Simulation summary

Formula  Symmetry  Method  Surface energy γ [J m-2]
(100) actinium phosphide surface  No. 225  r2SCAN+rVV10  0.76